We ran DFT (r2SCAN) on krauskopfite (BaSi2O4(OH)2·2H2O) and found that its enthalpy of formation is -2.05 eV per atom. We ran r2SCAN+rVV10 on AlSiS3 (No. 12) and found that its average electron effective mass is 0.70 m0.